Task: estimate the r²SCAN result for LiCa2Mg3Au6 in Cmmm (remark: doubtful: the cell and its end members may not have kept one structure).
Answer: energy of mixing from CaMgAu2 and LiMgAu2 in the P4/mmm structure 17.02 meV/atom